DFT results

rev-vdW-DF2 run on AlH3(N(CH3)3) adsorbed on Al/Ni-terminated NiAl(110) precovered with 2.4 dmap per nm², 1.64 nm² cell, dmap: 1-dimethylamino-2-propoxide (remark: the layer has a lower arrangement that the search missed) finished: longest aluminum-hydrogen bond length in the adsorbate = 1.86 angstrom